With GGA-PBEsol, we obtain for Zr₂Nb₂CrC₅ (space group R-3m, rhombohedral) (remark: doubtful) a volume of 11.1 Å³ per atom. With GGA-PBEsol, we obtain for LaBiAl₂O₆ (space group R32, rhombohedral) a mean electron effective mass of 0.32 electron masses.